{"formula": "adsorbate-free Ru(0001)", "case": "surface Ru atom (bonded to 9 Ru, and to C of the adsorbate; level with the adsorbate-free surface's top heavy atom; one of 3 alike) beside the adsorbed product of the step NMe2* → NMe* + CH3* (earlier: NMe2 is adsorbed alone), coverage 0.99 per nm²", "xc": "PBEsol ΔSCF on r2SCAN+rVV10 geometries", "remark": "its lab check passed, but had no case like this; the product may have lower forms", "core-level Ru 3d5/2 binding energy (from the Fermi level, calibrated to one measured line) [eV]": 279.82, "core-level Ru 3d5/2 binding-energy shift (relative to the substrate's own line) [eV]": -0.17}
{"formula": "CH3CC(O)CCHCHC on Ir(111)", "xc": "rev-vdW-DF2", "remark": "this method missed its lab check", "formation energy (against CH4(g), H2O(g) and H2(g)) [eV]": 7.09}
{"formula": "TiN(001)/m-HfO2(010)/TiN(001) stack with 7.5 extra O atoms per nm²", "case": "Ti atom (bonded to 3 O at 1.99 to 2.10 Å and 3 N at 2.10 to 2.21 Å; 4.0 Å from the defect's centre; 0.4 Å outside the electrode's outer plane) at Al on N's site (in the electrode's outer plane) in a stack", "xc": "PBEsol ΔSCF on r2SCAN geometries", "remark": "atoms' shifts narrowly missed their lab check; one small model of the interface; includes a wider rearrangement of the stack; atoms move off their sites", "core-level Ti 2p3/2 binding energy (from the Fermi level, calibrated to one measured line) [eV]": 456.60, "core-level Ti 2p binding-energy shift (relative to the mean line inside the electrode without the defect) [eV]": 1.02, "initial-state part of the Ti 2p shift (relative to the mean line inside the electrode without the defect) [eV]": 1.04, "final-state (screening) part of the Ti 2p shift (relative to the mean line inside the electrode without the defect) [eV]": -0.02}
{"formula": "an O vacancy near the interface of amorphous ZrO2 on amorphous Al2O3", "case": "0.1 Å into the amorphous Al2O3 from interface 1, total charge 0, reaction: the O vacancy + H2 → 2 H on its cations", "xc": "RPBE", "remark": "one path at one site in one model; the H2 is bound to the site; a doubtful saddle; no saddle lies above both ends; not checked against measurements", "reverse barrier [eV]": 1.09}
{"formula": "CoSi2", "case": "A step (close-packed, with a square microfacet) on the (111) surface, fluorite structure, unreconstructed, terrace ending in a whole Si-Co-Si layer, one layer high, from the vicinal (335) surface with terraces 11.9 Å wide, lowest-energy edge termination in PBEsol at midway chemical potentials, whose least coordinated atom is Si with 5 neighbours, with 1 more Si atom per period than the crystal and its terraces would have", "xc": "PBEsol", "remark": "the same calculation in r2SCAN+rVV10 missed its lab check", "step formation energy per period (chemical potentials midway between the pure elements' limits) [meV]": 821, "step formation energy per length (chemical potentials midway between the pure elements' limits) [meV/Å]": 218.6, "step formation energy per period (Co-rich, at pure Co's chemical potential) [meV]": 1259, "step formation energy per period (Si-rich, at pure Si's chemical potential) [meV]": 383}
{"formula": "conversion of adsorbed Ti(NH2)F2 to adsorbed Ti(HF)(NH)F on the N/Ti-terminated TiN(100) surface", "xc": "harmonic transition-state theory on RPBE//rev-vdW-DF2", "remark": "only an estimate, as no saddle converged", "log10 of the forward rate constant in s⁻¹ (200 °C)": -8.1, "log10 of the forward rate constant in s⁻¹ (300 °C)": -4.2, "log10 of the forward rate constant in s⁻¹ (400 °C)": -1.4, "log10 of the backward rate constant in s⁻¹ (300 °C)": 12.6}
{"formula": "Si DB with three Si nearest neighbours near the interface of Si(001)/SiO2/ZrO2", "case": "0.7 Å into the Si from interface 4, the lower (001) face of Si against SiO2", "xc": "r2SCAN", "remark": "one site in one model; a lower electronic state wasn't relaxed; the same calculation in HSE06 failed its lab check", "effective correlation energy U (charge 0) [eV]": 0.74}
{"formula": "the reaction Mo(C6H6)2(g) + 12 HCOOH(g) → Mo(s) + 24 CO(g) + 18 H2(g)", "xc": "ωB97M(2) with measured sublimation enthalpies", "remark": "the same calculation in ωB97M-V missed its lab check", "reaction enthalpy at 298 K [eV]": 16.90}
{"formula": "a 5-layer stack of MoS2 in AbA BcB CaC AbA CaC stacking", "case": "sites lettered from the bottom, anions in capitals", "xc": "LDA", "remark": "not checked against measurements", "mean electrostatic potential at layer 2's atoms minus layer 1's (from the bottom) [mV]": -68.8, "mean electrostatic potential at layer 3's atoms minus layer 2's (from the bottom) [mV]": -82.8, "mean electrostatic potential at layer 4's atoms minus layer 3's (from the bottom) [mV]": -79.9, "mean electrostatic potential at layer 5's atoms minus layer 4's (from the bottom) [mV]": 66.4}
{"formula": "gaseous ZrCl4(NH3)⁻", "case": "doublet, anion of: amminetetrachlorozirconium", "xc": "ωB97X-D3(BJ)", "Hirshfeld charge on the Zr atom [e]": 0.31, "least positive Hirshfeld charge on one Cl atom [e]": -0.38, "most positive Hirshfeld charge on one Cl atom [e]": -0.37, "Hirshfeld charge on the ammine ligand [e]": 0.14, "Hirshfeld spin population on the Zr atom": 0.81, "lowest Hirshfeld spin population on one Cl atom": 0.04}
{"formula": "amorphous phase of In-Ga-Zn-O with 1:3:6 cation stoichiometry", "case": "O atom (bonded to 2 Ga and 1 Zn at 1.86 to 2.05 Å), defect-free, quenched sample 3", "xc": "r2SCAN", "remark": "such values missed their lab check; a learned potential made the glass", "quadrupole coupling C_Q of ¹⁷O [MHz]": -4.92, "field-gradient asymmetry η": 0.86}
{"formula": "amorphous phase of In-Ga-Zn-O with 3:1:1 cation stoichiometry", "case": "O atom (neighbours Ga at 1.84 Å (which has 5 O), In at 2.08 Å (6 O), In at 2.14 Å (6 O)), defect-free, quenched sample 1", "xc": "LAK ΔSCF on r2SCAN geometries", "remark": "not checked against measurements; a learned potential made the glass", "core-level O 1s binding-energy shift (relative to its element's mean in the defect-free film) [eV]": -0.26}